First-principles data

With PBEsol on rescaled r²SCAN geometries, we obtain for a freestanding 1.88 nm (110) film of PtAl2 intermetallic in Fm-3m (9-layer slab) a N(EF) of 0.421 states/(eV atom).